With r2SCAN+rVV10, we obtain for a film of Pnnm RuAs2(001) on P42/nmc HfO2(101) a work of separation of 1.03 J/m^2, a shortest interatomic distance across the interface of 1.91 Å and a potential step due to the interface dipole of 0.732 eV. With HSE06+SOC, we obtain for the junction between GaAs0.75Sb0.25 and In0.5Ga0.5P0.8125Sb0.1875, (001) orientation, at the in-plane lattice constant of GaAs a conduction band offset (In0.5Ga0.5P0.8125Sb0.1875 relative to GaAs0.75Sb0.25) of 0.0418 eV, a valence band offset (GaAs0.75Sb0.25 relative to In0.5Ga0.5P0.8125Sb0.1875) of 0.342 eV, a computed energy gap of GaAs0.75Sb0.25 of 0.941 eV and a computed energy gap of In0.5Ga0.5P0.8125Sb0.1875 of 1.33 eV.